Li2CaAg2Sb2 (R-3m, #166) was studied in PET-OMAD-S (machine-learned potential), where its volume equals 21.0 Å³ per atom.
Mg2Pb2P3As (C2) was studied in DFT-r2SCAN, where its volume equals 27.1 Å³ per atom.
Within SevenNet-0 (machine-learned potential), NbNi7 (Fm-3m) is found to have a volume of 11.7 Å³ per atom.
BeCuGaSe3 (Cc, #9) was studied in DFT-r2SCAN, where its volume equals 20.2 Å³ per atom.
Within DFT-r2SCAN, Au2Ga2Se3S (Fmm2, #42) is found to have a volume of 32.3 Å³ per atom.
Within r2SCAN+D3(BJ), C12H24N2S2 (P-1, #2) (pressurized to 1.5 GPa) is found to have a volume of 7.9 Å³ per atom.
Al5N3PAs (Imm2, #44) ((010)-plane biaxial strain: +0.5%) was studied in DFT-PBEsol, where its volume equals 14.1 Å³ per atom.
Ge2SnSSe2 (Imm2) was studied in PET-OMat-S (machine-learned potential), where its volume equals 24.4 Å³ per atom.